Computed values

formula	space group	method	remark	energy of mixing from Ta2MoCN2 and Ta2MoSiN2 in the Amm2 structure [meV/atom]
Ta4Mo2SiCN4	Imm2	GGA-PBE	doubtful: the cell and its end members may not have kept one structure	157.4